trigonal CrCdTlBr6 (P312) | CAM-B3LYP | net magnetic moment μ: 0.33 μB per atom
CrAg5P (P4/mmm), on the lattice of CrPd5P | PBEsol+DMFT | maximum long-time d-shell magnetic moment in the paramagnetic phase: 4.454 μ_B | max. instantaneous d moment: 4.516 μ_B
cubic PtIrBa2Se6 (Fm-3m) | HSE06 hybrid DFT (remark: doubtful) | DOS within ~0.2 eV of EF: 0.746 states/eV per atom
triclinic C8H6BrN (P-1) | rVV10 | conduction-band effective mass: 2.98 m_e